1. Al(100) surface carrying 18.9 adsorbed hydrogen atoms per nm², with no termination before adsorption, 1.27 nm² slab cell: r2SCAN+rVV10 (remark: from a provisional projection) arithmetic mean of the H-Al ICOHP over added H atoms bonded to 2 Al -3.18 eV, ⟨ICOBI⟩(H–Al), added H, CN_Al = 2 0.39
2. initially clean AlN(10-10) after adsorption of 6.5 H atoms per nm², 0.93 nm² slab cell: r2SCAN+rVV10 (remark: from a provisional projection) arithmetic mean of the H-Al ICOHP over added H atoms bonded to 1 Al -5.67 eV, ⟨ICOBI⟩(H–Al), added H, CN_Al = 1 0.83